First-principles data

Q: What does HSE06 give for wurtzite GaN with B on 6.25% of the cation sites (stress-free, one quasi-random Ga45B3N48 cell) (remark: the same calculation in r2SCAN+rVV10 missed its lab check)?
A: The high-frequency dielectric constant perpendicular to the c axis is 5.09 and the optical dielectric constant along the c-axis is 5.24.

Task: estimate the ωB97M-V/SMD//B3LYP-D4 result for the second transition state in the aqueous cleavage of the Hf-O bond of Hf(OH)3-OY(OH)2(H2O) (a cluster model of doped or mixed HfO2) by HCl (3 further explicit waters, etchant at 1 mol/L, its parts already together, a path on which the metal first binds the new group; at this point: Hf-O breaks).
Answer: Hf-O Wiberg bond order (bond to the leaving group) 0.09, IAO partial charge of the central Hf 1.68 e and net atomic charge of the leaving O from IAO population analysis -0.89 e